DFT results

At the r2SCAN level, the neutral tin vacancy (V(Sn)) in orthorhombic ordered Si0.5Ge0.25Sn0.25 (space group Ama2) (32 atoms/cell) shows a theoretical gap between filled and empty levels of 0.000 eV. At the PBEsol level, epsilon-iron monosilicide (space group P2_13) shows a theoretical gap between filled and empty levels of 0.143 eV. According to GAM, a tin atom occupying an indium lattice site (Sn(In)) (site 2 of 5) in trigonal In5AlAs4Sb2 (space group P3m1) (1 of 15 replaced) has a theoretical gap between filled and empty levels of 0.000 eV. At the MS-PBEl level, a palladium atom occupying a lead lattice site (Pd(Pb)) in rock-salt lead monoselenide (space group Fm-3m) (1 of 16 replaced) (remark: doubtful: the moment doesn't fit the electron count, so bands are partly filled on this k-mesh) shows a theoretical gap between filled and empty levels of 0.000 eV. At the HSE06 level, a scandium atom occupying a hafnium lattice site (Sc(Hf)) in orthorhombic HfPdSi (space group Pnma) (1 of 8 replaced) shows a theoretical gap between filled and empty levels of 0.000 eV. According to LDA, Co substituting for Mg in wurtzite MgSe (space group P63mc) (1 in 24) has a theoretical gap between filled and empty levels of 0.558 eV. According to HSE06, a neutral H interstitial in Cd3Zn3S2Se4 (space group Pm) (24-atom cell) has a theoretical gap between filled and empty levels of 0.000 eV. At the HSE06 level, an iridium atom occupying a titanium lattice site (Ir(Ti)) in orthorhombic barium metatitanate (BaTiO3) (space group Amm2) (1 of 6 replaced) shows a theoretical gap between filled and empty levels of 1.492 eV, a net spin moment of the cell of 1 μB and a largest spin moment on one atom of 0.523 μB. At the HSE06 level, a bismuth atom occupying a tellurium lattice site (Bi(Te)) (next to 3 Hf) in a sheet of ordered Hf0.75Ti0.25Te2 (1 of 24 replaced) shows a theoretical gap between filled and empty levels of 0.000 eV. According to r2SCAN+D4, triclinic In3Al4As4Sb3 (space group P1) has a theoretical gap between filled and empty levels of 0.034 eV. According to r2SCAN, a lead atom occupying an iron lattice site (Pb(Fe)) (site 1 of 2) in orthorhombic iron disilicide (1 of 8 replaced) has a theoretical gap between filled and empty levels of 0.000 eV. At the vdW-DF2 level, a neutral As interstitial in In2NAs (space group P1) (24-atom cell) shows a theoretical gap between filled and empty levels of 0.000 eV. According to PBEsol, the neutral hydrogen interstitial (H(i)) in trigonal strontium borophosphate (SrBPO5) (space group P3_121) (24 atoms/cell) has a theoretical gap between filled and empty levels of 2.052 eV. At the rVV10 level, a cobalt atom occupying a platinum lattice site (Co(Pt)) in 1T-platinum disulphide (doped with 11.1% cobalt) shows a theoretical gap between filled and empty levels of 0.000 eV. At the BEEF-vdW level, triclinic Li6Nb2PO6 (space group P1) (pair in the far arrangement) shows a theoretical gap between filled and empty levels of 0.335 eV. At the HSE06 level, the neutral fluorine vacancy (V(F)) in trigonal NaInTiF6 (space group P312) (27 atoms/cell) shows a theoretical gap between filled and empty levels of 1.036 eV, a net spin moment of the cell of 1 μB and a largest spin moment on one atom of 0.899 μB. At the HSE06 level, an arsenic atom occupying a sulfur lattice site (As(S)) (site 1 of 2) in monoclinic Cu2Ga2S3Te (space group C2) (1 of 12 replaced) shows a theoretical gap between filled and empty levels of 0.000 eV and a largest spin moment on one atom of 0.221 μB. According to HSE06, an antimony atom occupying a selenium lattice site (Sb(Se)) in rhombohedral CdAl4P4Se (space group R3m) (1 of 4 replaced) has a theoretical gap between filled and empty levels of 0.000 eV. At the optB88-vdW level, a neutral iron-on-aluminum antisite (Fe(Al)) (site 2 of 2) in rhombohedral LaFeAl2O6 (space group R3) (40 atoms/cell) (remark: not the ground state) shows a theoretical gap between filled and empty levels of 0.000 eV. At the HSE06 level, a neutral germanium-on-tin antisite (Ge(Sn)) (site 4 of 7) in triclinic ordered Sn0.4375Ge0.5625 (space group P1) (32 atoms/cell) shows a theoretical gap between filled and empty levels of 0.000 eV. At the WC level, atokite (Pd3Sn) shows a theoretical gap between filled and empty levels of 0.000 eV. According to LDA, a calcium atom occupying an indium lattice site (Ca(In)) (10-fold site) in tetragonal indium(II) telluride (1 of 16 replaced) has a theoretical gap between filled and empty levels of 0.000 eV. According to HSE06, an antimony atom occupying a tellurium lattice site (Sb(Te)) in tetragonal CaAl2Te4 (space group I422) (1 of 16 replaced) has a theoretical gap between filled and empty levels of 0.857 eV, a net spin moment of the cell of 1 μB and a largest spin moment on one atom of 0.450 μB. At the HSE06+D3(BJ) level, a bismuth atom occupying a selenium lattice site (Bi(Se)) (site 2 of 3) in trigonal HfPt2S3Se3 (space group P3m1) (1 of 12 replaced) shows a theoretical gap between filled and empty levels of 0.000 eV.